First-principles data

Crystal	Case	Functional	Remark	Result
dissociation of adsorbed MoF5 into adsorbed MoF4 and F on the H-covered, Si-terminated Mo3Si(110) surface (14.8 H nm⁻²)	1.35 nm² surface supercell	optB88-vdW//rev-vdW-DF2	the same calculation in rev-vdW-DF2 missed its lab check on clean surfaces' barriers; the layer rearranges into a higher form than its reference, and a lower one may exist; it may split as it lands; further bonds break past the saddle	activation barrier from the adsorbed reactant 0.46 eV
the reaction MoI4* → MoI3* + I* on Mo(110) precovered with 23.2 B per nm²	1.12 nm² cell	rev-vdW-DF2	this method missed its lab check on clean surfaces' barriers; the saddle is mainly another motion than the bond's breaking	activation barrier from the adsorbed reactant 0.06 eV; energy of the transition state relative to the gas-phase reactant -4.23 eV
reaction Ru(CH2CHCH2)2(cod)* → Ru(cyclo[CCH2CH2CHCHCH2CH2CH])(CH2CHCH2)2* + H* on Ru(0001) precovered with 7.5 NH per nm²	1.59 nm² cell, cod: 1,5-cyclooctadiene	RPBE//rev-vdW-DF2	the layer has a lower arrangement that the search missed; the reactant is unbound in this method, so this means little	activation barrier from the adsorbed reactant 2.29 eV
the reaction CHCCH(CH)O* → CHCHO* + CHC* on Ir(100)	-	RPBE//rev-vdW-DF2	-	activation barrier from the adsorbed reactant 0.57 eV
H atom transfer from adsorbed AlH(CH3)2 to the Al-terminated NiAl(100) surface, leaving Al(CH3)2*	-	r²SCAN+rVV10//rev-vdW-DF2	the same calculation in rev-vdW-DF2 missed its lab check	activation barrier from the adsorbed reactant 0.52 eV; energy of the transition state relative to the gas-phase reactant -1.92 eV
CHNC(CH3)NCH* dissociation to CHNC(CH3)NC* + H* on the RuAl(110) surface exposing both Al and Ru	-	RPBE//rev-vdW-DF2	-	activation barrier from the adsorbed reactant 0.16 eV
SiClCH3(ads) → CH3(ads) + SiCl(ads) on HfSi(210) (Si termination, cell axes b < c < a)	-	r²SCAN+rVV10//rev-vdW-DF2	the same calculation in rev-vdW-DF2 missed its lab check	activation barrier from the adsorbed reactant 1.41 eV
cleavage of SiHCl3* into SiHCl2* and Cl* on CoSi(100) with Co/Si termination and 1.9 preadsorbed EtCp per nm²	1.56 nm² surface supercell	rev-vdW-DF2	this method missed its lab check on clean surfaces' barriers; it may split as it lands; DFT didn't follow the whole path	activation barrier from the adsorbed reactant 0.22 eV
reaction Cu(hfac)(cod)* → Cu(CF3C(O)CC(CF3)O)(cod)* + H* on Al-terminated θ-CuAl2(001) precovered with 1.6 CH3CH(CH2)CH3 per nm²	1.83 nm² cell, cod: 1,5-cyclooctadiene, hfac: hexafluoroacetylacetonate	optB88-vdW//rev-vdW-DF2	the same calculation in rev-vdW-DF2 missed its lab check on clean surfaces' barriers; the surface itself rearranges; an adsorbed state may be short-lived; it may split as it lands; the layer has a lower arrangement that the search missed; the layer rearranges into a lower form than its reference	activation barrier from the adsorbed reactant 2.17 eV
the reaction Rh(CH2CHCHCH2)(Cp)* → Rh(CH2CHCHCH)(Cp)* + H* on Rh(111) precovered with 10.2 O per nm²	1.57 nm² cell	optB88-vdW//rev-vdW-DF2	the same calculation in rev-vdW-DF2 missed its lab check on clean surfaces' barriers; an adsorbate's ring lies on the surface, and has nearly left its metal	activation barrier from the adsorbed reactant 1.42 eV
splitting of HfH(NH2)* into HfH* + NH2* on the mixed hafnium/nitrogen-terminated HfN(100) surface	-	optB88-vdW//rev-vdW-DF2	the same calculation in rev-vdW-DF2 missed its lab check	activation barrier from the adsorbed reactant 1.31 eV
Si2H6* dissociation to SiH3SiH2* + H* on the Ti5Si3(0001) surface exposing both Si and Ti	-	r²SCAN+rVV10//rev-vdW-DF2	the same calculation in rev-vdW-DF2 missed its lab check; run without spin, with rev-vdW-DF2's change with spin added; the program warned about an electronic state; the barrier may be too low, as DFT didn't follow the whole path; it probably has a faster way to split	activation barrier from the adsorbed reactant 0.29 eV; energy of the transition state relative to the gas-phase reactant -2.37 eV